{"formula": "dangling bond of Si3≡Si• type near the Si(001)/HfO2 interface", "case": "0.7 Å into the Si from interface 2, the lower (001) face of Si against HfO2, total charge 0, reaction: Si• + H2 → Si-H + H", "xc": "LC-ωPBE", "remark": "one path at one site in one model; the bonds that change differ from those named; the same calculation in HSE06 missed its lab check", "ΔE(∞), reactants and products each at infinite separation [eV]": 0.94}
{"formula": "Cu(P(CH3)3) adsorbed on Al-terminated θ-CuAl2(001) precovered with 10.9 Al per nm²", "case": "supercell area of 1.83 nm²", "xc": "optB88-vdW//rev-vdW-DF2", "remark": "the same calculation in rev-vdW-DF2 missed its lab check on clean surfaces", "energy of formation from Cu(s), CH4(g), PH3(g) and H2(g) [eV]": -0.41}
{"formula": "monoclinic HfO2", "sg": "P21/c", "case": "S_{O}-W_{Hf}, charge 0, spin 1, on the O site with 3 Hf at a mean 2.08 Å, about C1 symmetry, nucleus: Hf with 7 O at 2.04 to 2.23 Å, 3.49 Å from the atom with the most spin", "xc": "r2SCAN on HSE06 geometries", "atomic spin population (Voronoi partitioning) [electrons]": 0.004}
{"formula": "Cu interstitial impurity inside a free-standing trigonal-prismatic (2H) MoSe2 monolayer", "xc": "HSE06", "remark": "the same atoms are lower as another defect; such sites, shapes and spins missed their lab check", "nearest-neighbor Cu–Se distance in charge state +1 [Å]": 2.21, "Bader charge on Cu (q = +1) [e]": 0.26, "net spin magnetic moment (q = 0) [μ_B]": 1, "nearest-neighbor Cu–Se distance in charge state 0 [Å]": 2.29, "Bader charge on Cu (q = 0) [e]": 0.18}
{"formula": "gaseous Ir(hfac)(cod)", "case": "name: (1,5-cyclooctadiene)(hexafluoroacetylacetonato)iridium", "xc": "G0W0@ωB97X-D3(BJ)//ωB97X-D3(BJ)", "remark": "not checked against measurements", "electron binding energy of occupied level 7, numbered downward from the highest with degenerate levels taken together [eV]": 11.5, "electron binding energy of occupied level 8, numbered downward from the highest with degenerate levels taken together [eV]": 11.7, "electron binding energy of occupied level 9, numbered downward from the highest with degenerate levels taken together [eV]": 12.5, "electron binding energy of occupied level 10, numbered downward from the highest with degenerate levels taken together [eV]": 12.6, "electron binding energy of occupied level 11, numbered downward from the highest with degenerate levels taken together [eV]": 12.9, "electron binding energy of occupied level 12, numbered downward from the highest with degenerate levels taken together [eV]": 12.9}
{"formula": "bare Cu(111)", "case": "surface Cu atom (bonded to 9 Cu, and to Al of the adsorbate; level with the adsorbate-free surface's top heavy atom; one of 3 alike) beside intact adsorbed Al2Cl6, coverage 1.14 per nm²", "xc": "RPBE ΔSCF on r2SCAN+rVV10 geometries", "remark": "its lab check passed, but had no case like this; partly dissociated, with a bond stretched by over 18%; at best metastable, as a reacted form is lower", "binding energy of the Cu 2p3/2 photoemission line (zero at the Fermi level, calibrated using one measured line) [eV]": 932.79, "XPS chemical shift of Cu 2p3/2 from the substrate component [eV]": -0.02}
{"formula": "4H-SiC", "case": "Si_{C}-H_{i}, C_h site, net magnetic moment 0 μB at q = +1 and 1 μB at q = 0, not the lowest-energy form but a metastable one at q = +1", "xc": "HISS", "remark": "one charge is never the lowest (negative U); one vibration describes it poorly; such values missed their lab check", "HR factor, q = +1, starting at the q = 0 geometry": 14, "ħΩ (charge +1, +1/0 configuration coordinate) [meV]": 73, "ħΩ (charge 0, +1/0 configuration coordinate) [meV]": 95, "free-to-bound emission linewidth at 0 K (hole capture in charge state 0) [eV]": 0.53}
{"formula": "gas-phase dissociation CoCp(CO)(CNMe) → Co(CO)(CNMe) + Cp", "case": "CNMe: methyl isocyanide", "xc": "ωB97M-V//ωB97X-D3(BJ)", "remark": "not checked against measurements", "bond dissociation energy at 0 K [eV]": 3.15}
{"formula": "wurtzite AlN", "case": "Ga_{Al}-Li_{Al}, charge -1, spin 1/2, about Cs symmetry, nucleus: Li with 4 N at 1.95 to 2.36 Å, part of the defect, 2.36 Å from the atom with the most spin", "xc": "PBEsol on HSE06 geometries", "isotropic HFCC of ⁷Li [MHz]": 0.96, "anisotropic ⁷Li hyperfine constant b (A∥ = a + 2b) [MHz]": 1.70, "nuclear quadrupole coupling constant of lithium-7 [MHz]": -0.35, "atomic spin population (Voronoi partitioning) [electrons]": 0.019}
{"formula": "CH3OH adsorbate on Ru(0001) with a preadsorbed chd density of 1.9 nm⁻²", "case": "1.59 nm² cell, chd: 1,3-cyclohexadiene", "xc": "rev-vdW-DF2", "remark": "this method missed its lab check on clean surfaces", "chemisorption or physisorption energy (negative if bound) [eV]": -0.67}
{"formula": "amorphous In-Ga-Zn-O (In:Ga:Zn = 4:1:1)", "case": "19 O atoms (those within 4 Å of the defect) at an O vacancy with one H 3.7 Å away (charge -1; as H on metal; the missing O was bonded to 4 In; the metals nearest to the vacant site are Ga at 1.7 Å, In at 1.7 Å, In at 1.8 Å, In at 3.2 Å and Zn at 3.6 Å)", "xc": "r2SCAN", "remark": "not checked against measurements; a learned potential made the glass; it may ionize in a larger cell; metals trap two of the electrons, and in HSE06 such forms are almost never as stable as charge +1; without the cell's charged background, about 0.2 eV higher per unit of positive charge", "initial-state ⟨E_B(defect) − E_B(no defect)⟩ for the O 1s level of the same atoms [eV]": -0.04}
{"formula": "amorphous In-Ga-Zn-O (In:Ga:Zn = 1:3:6)", "case": "O atom (bonded to 1 Ga and 2 Zn at 1.82 to 1.92 Å), pristine, quenched model 7", "xc": "r2SCAN", "remark": "such values missed their lab check; a learned potential made the glass", "¹⁷O quadrupolar coupling constant C_Q [MHz]": 5.33, "quadrupolar asymmetry parameter η_Q": 0.34}